DFT results

1. NbPtSe₂Te₂, ultrathin sheet: PBEsol mean density of states in a window of roughly ±0.4 eV centred on E_F 0.494 states/eV per atom
2. La₃Pt₂Pd₂Ge₄ (Immm, no. 71), neutral La vacancy (VLa) (14-fold site), 33-site supercell: rMS-RPBEl mean density of states in a window of roughly ±0.4 eV centred on E_F 0.626 states/eV per atom
3. Zr2Rh3Si (R-3m), neutral Si-on-Rh antisite, 24-atom cell: WC mean density of states in a window of roughly ±0.4 eV centred on E_F 0.789 states/eV per atom
4. niobium gallium carbide MAX phase (P6₃/mmc, no. 194): TM mean density of states in a window of roughly ±0.4 eV centred on E_F 0.399 states/eV per atom